## [WO(C₄H₄O₆)(OH)₂(H₂O)] in aqueous solution, octahedral, singlet, ligand bound by 1 alcohol O and 1 carboxyl O, protonated at alcohol O and carboxyl O; ligand, in any protonation state: L-tartrate
B3LYP-D4/C-PCM with 12 explicit outer waters results
mean bond length from W to the ligand's alcohol O: 1.955 Å
average distance from tungsten to the coordinated carboxyl oxygen: 2.093 Å
d_avg(W=O): 1.724 Å
average W–O(hydroxide) bond length: 1.865 Å
mean W–O(H2O) bond length: 2.366 Å
count of donated hydrogen bonds to outer-sphere water: 4